Simulation summary

| Formula | Space group | Method | Remark | Electron effective mass m* [m_0] |
|---|---|---|---|---|
| CdSnZn2Te4 | I-4 | DFT (r2SCAN) | - | 0.23 |
| MgSiPAs | I2_12_12_1, no. 24 | DFT (r2SCAN) | - | 0.35 |
| VLiCsKTe4 | I-4, no. 82 | DFT (LDA) | - | 1.06 |
| BaSr3Ag4Sb4 | C2/m | DFT (r2SCAN) | doubtful: the gap is so narrow that the bands may be inverted | 0.27 |
| AlB4N5 | R3m | PBEsol+D4 | - | 0.50 |
| CaB2GeO6 | R-3, no. 148 | DFT-PBEsol | - | 1.36 |
| Ba2CaTe3 | P-3m1 | SCAN+rVV10 | - | 0.37 |
| In3Al4P6As | R3m | DFT (LDA) | - | 0.37 |
| Cs2MgC2O6 | R-3m | TPSS | - | 0.66 |
| SrP4 | P21/c | OFR2 | - | 1.14 |
| ThMgIBr5 | Cm, no. 8 | r2SCAN+rVV10 | doubtful | 4.42 |
| SrZrO2Te | P4mm | hybrid DFT (HSE06) | - | 0.41 |
| KCP | Cc, no. 9 | DFT (r2SCAN) | - | 1.08 |
| GaSiO3 | P-31m, no. 162 | BEEF-vdW | - | 0.38 |
| Al2GaAs3 | C222_1, no. 20 | DFT-PBEsol | doubtful | 0.14 |
| gallium orthotantalate | Cmmm, no. 65 | WC | - | 0.59 |
| Te2As2S | R-3m | r2SCAN+D3(BJ) | - | 0.11 |
| Zn4CaTe5 | I-4m2, no. 119 | DFT (r2SCAN) | - | 0.14 |
| NaLi3Cl4 | Imm2 | DFT-PBEsol | - | 0.49 |
| ZnY2GeO6 | R-3 | r2SCAN+rVV10 | - | 0.51 |
| RbLiHfF6 | P312 | hybrid DFT (HSE06) | - | 0.62 |
| GaCu2BSe4 | I-4, no. 82 | DFT (LDA) | - | 0.11 |
| AlLaF6 | Fm-3m, no. 225 | hybrid DFT (HSE06) | - | 0.62 |
| Al2Ga2InSb5 | Imm2, no. 44 | DFT-PBEsol | - | 0.03 |